amorphous InGaZnO4 of low density (5.24 g/cm³), Ga atom (bonded to 4 O; 3.91 Å from the defect) at interstitial H (charge +1; as a hydroxyl; nearest metals In at 2.6 Å, Zn at 2.7 Å, Zn at 2.7 Å, Zn at 2.7 Å and Ga at 3.3 Å) by HSE06 on r2SCAN geometries (remark: such values missed their lab check; a learned potential made the glass) => C_Q (e²qQ/h) of ⁷¹Ga 14.1 MHz